Calculated properties

| formula | symmetry | method | energy of formation [eV per atom] |
|---|---|---|---|
| Ga2Al4N5As | Cm | r²SCAN | -1.0 |
| Cu$_{2}$GaInO$_{4}$ | No. 187 | LDA | -1.5 |
| PSiZr$_{3}$ | No. 63 | r²SCAN | -1.0 |
| Zr3SiO | Cmcm | MACE-MPA-0 (machine-learned potential) | -1.5 |